Q: What does r2SCAN give for Ti3CaO7 (Pnma)?
A: The formation energy is -3.29 eV per atom.

Q: What does r²SCAN+rVV10 give for Sb5Se8 (F-43m)?
A: The formation energy is -0.18 eV per atom.

Q: What does r2SCAN give for TaGaCa2O6 (P21/c)?
A: The formation energy is -3.05 eV per atom.

Task: estimate the r2SCAN result for triplatinum tetroxide (Pm-3n).
Answer: formation energy -0.57 eV per atom
In the lab, Pt3O4 (phase not stated) shows a formation enthalpy of -163 kJ/mol, or -0.241 eV/atom (298 K).